DFT results

| compound | theory | remark | dissociation energy at 0 K [eV] |
|---|---|---|---|
| gas-phase dissociation Sn(allyl)Me3⁺ → SnMe3 + allyl⁺ | ωB97M-V//ωB97X-D3(BJ) | not checked against measurements | 2.76 |